With r²SCAN+rVV10//rev-vdW-DF2, we obtain for the bond scission step CCHCHCHC* → CCHCHCC* + H* on the Al/Ir-terminated (110) facet of IrAl decorated with Al adatoms at 15.6 nm⁻² (lateral cell area: 1.02 nm²) (remark: not checked against measurements; the surface itself rearranges) a ΔE_r (each adsorbed species calculated separately) of 0.72 eV.

Calculations on Mg_i in CdTe (cadmium(II) telluride) (optimal growth conditions for doping, Mg at -1.02 eV on a chemical-potential scale where the pure element is 0) with r²SCAN+rVV10 with HSE06 band edges (remark: a lower state may be missing; not checked against measurements) yield an E_form at the VBM (q = +2) of -0.84 eV and an E_form (E_F at midgap) of 0.73 eV.